Si(100)-(2×1), with one H on each dimer atom, carrying the product of Mo(CO)6 → Mo(CO)5* + CO, H2 adsorbed, simulation cell cross-section 1.18 nm² | transition-state theory on optB88-vdW//r2SCAN+rVV10 (remark: not checked against measurements) | Ea(molecular desorption, 250 °C) in the Arrhenius rate law 0.01 eV | common logarithm of k_des in s⁻¹ for the molecularly adsorbed species leaving intact at 150 °C 11.9 | common logarithm of k_des in s⁻¹ for the molecularly adsorbed species leaving intact at 250 °C 12.0 | common logarithm of k_des in s⁻¹ for the molecularly adsorbed species leaving intact at 350 °C 12.0 | common logarithm of k_des in s⁻¹ for the molecularly adsorbed species leaving intact at 450 °C 12.0
the gas-phase dissociation MoSCl⁻ → MoCl + S⁻ | ωB97M-V//ωB97X-D3(BJ) (remark: not checked against measurements; unsure, as CCSD(T) disagrees) | dissociation energy (T = 0 K) 4.16 eV
amorphous SiO2, reaction Si-O + HBr → Si-Br + H-O of one molecule with one Si-O bond, at one 1.64 Å bond picked for a low transition state, with the attacked Si bonded to 4 O, and the leaving O to 2 Si at an angle of 128° to the bond | PBE0-D3(BJ) on r2SCAN+rVV10 geometries (remark: not checked against measurements; a learned potential made the glass) | relative energy ΔE of the reactant complex (free gas + empty glass = 0) -0.34 eV
Ru(0001)-(2×2) with 0.25 ML of O in hcp sites, C atom (in C7H9Ru; bonded to H, 2 C and Ru; one of 4 alike) of the adsorbed product of the step Ru(EtCp)2 → Ru(EtCp)* + EtCp*, θ = 0.99 nm⁻² | PBEsol ΔSCF on r2SCAN+rVV10 geometries (remark: its lab check passed, but had no case like this; the product may have lower forms) | BE(C 1s) relative to the Fermi edge with single-line experimental calibration 284.85 eV